HSE06 on r²SCAN geometries gives an O atom (bonded to 1 In, 1 Ga and 1 Zn at 1.86 to 2.11 Å) in amorphous InGaZnO4 of low density (5.53 g/cm³) (defect-free, quenched sample 7) (remark: such values missed their lab check; a learned potential made the glass) a NQCC C_Q for ¹⁷O of 4.60 MHz.